Q: What does r²SCAN give for the (211) facet of Nowotny–Juza lithium zinc arsenide?
A: The E_surf is 0.76 J m-2.

Q: What does r²SCAN give for LiCa3RuO6 (R-3c, rhombohedral)?
A: The modulus of elasticity in shear is 64 GPa and the E is 161 GPa.

Task: estimate the r²SCAN result for ScMnPt2 (P4/mmm, tetragonal).
Answer: net spin moment 0.00 Bohr magnetons per atom

Task: estimate the r²SCAN result for the (100) facet of Li2GeN2 (P21/c, monoclinic).
Answer: E_surf 0.61 J m-2

Task: estimate the r²SCAN result for RuNbO4 (I41md).
Answer: net spin moment 0.17 Bohr magnetons per atom

Task: estimate the r2SCAN+rVV10 result for ordered InAs0.5P0.5 (P-4m2, tetragonal).
Answer: bulk elastic modulus 65 GPa

Task: estimate the r2SCAN+rVV10 result for ordered Hg0.125Cd0.875Te (F-43m, cubic).
Answer: bulk elastic modulus 43 GPa

Q: What does r²SCAN give for Bi2Au4O5 (Pnna, orthorhombic)?
A: The bulk elastic modulus is 55 GPa.

Q: What does r²SCAN give for MnCo3Ge2 (P-3m1, trigonal)?
A: The bulk elastic modulus is 193 GPa.

In the lab, TiSi (Pnma) shows a density of 4.21 g/cm³ (X-ray).
Q: What does r²SCAN give for B27 titanium monosilicide (no spin)?
A: The ρ_calc is 4.28 g cm⁻³, the cohesion energy is 5.47 eV atom⁻¹ and the D(EF) is 0.244 per eV per atom.

In the lab, GaP (F-43m) shows a shear modulus of 56.5 GPa and a Young's modulus of 142.9 GPa (zincblende, isotropic polycrystal average).
Task: estimate the r2SCAN+rVV10 result for zinc-blende gallium(III) phosphide (F-43m, cubic).
Answer: modulus of elasticity in shear 58 GPa and E 143 GPa

Task: estimate the r²SCAN result for YCu4Al8 (I4/mmm, tetragonal).
Answer: bulk elastic modulus 114 GPa

Q: What does r²SCAN give for TlInS2 (R-3m)?
A: The bulk elastic modulus is 54 GPa.

Q: What does r²SCAN give for MnZnGe (P4/nmm, tetragonal)?
A: The bulk elastic modulus is 71 GPa.

Q: What does r2SCAN+rVV10 give for ordered AuBr0.5Cl1.5 (P-1, triclinic)?
A: The modulus of elasticity in shear is 6 GPa and the E is 15 GPa.

Q: What does r²SCAN give for NdNb2O6F (Imma, orthorhombic)?
A: The ΔHf is -3.24 eV atom⁻¹.

Task: estimate the r²SCAN result for the (100) facet of Ni4GeB (P21/m, monoclinic) (no spin).
Answer: E_surf 1.71 J m-2

Q: What does r2SCAN+rVV10 give for the (0001) facet of Sr3(AsO4)2 (strontium orthoarsenate) (R-3m, rhombohedral)?
A: The E_surf is 0.86 J m-2.

Task: estimate the r2SCAN+rVV10 result for Hg3Te2Br2 (I213, cubic).
Answer: bulk elastic modulus 23 GPa

Task: estimate the PBEsol result for pyrochlore Ca2Ir2O7 (compare: mixture).
Answer: V0 (PBEsol) 11.90 Å³ per atom, E_form at the PBEsol level -1.714 eV atom⁻¹ and largest atomic magnetic moment calculated with the PBEsol functional 0.14 μB

Task: estimate the r2SCAN+rVV10 result for SnSbSe (C2/m, monoclinic).
Answer: average volume per atom 31.8 Å³ per atom

Q: What does HSE06 give for KIrF6 (potassium hexafluoroiridate(V)) (R-3, rhombohedral)?
A: The computed direct gap Eg^dir is 2.01 eV.

Task: estimate the an independent-particle absorption spectrum with spin-orbit coupling (r2SCAN, with HSE06's shift) result for rhombohedral BiAlO3 (R3c, rhombohedral) (gap: HSE06, wavelength: 589, thickness: 500).
Answer: computed energy of the absorption threshold above the fundamental gap, including spin–orbit interaction 0.02 eV, SOC-included refractive index at a wavelength of 589 nm 2.48 and birefringence at 589 nm with SOC 0.086

Task: estimate the r2SCAN+rVV10 result for Ac2Ge2Te (Cmmm, orthorhombic).
Answer: ρ_calc 8.18 g cm⁻³, E_hull (compound itself excluded from the hull) 84 meV atom⁻¹, cohesion energy 4.78 eV atom⁻¹ and D(EF) 0.29 per eV per atom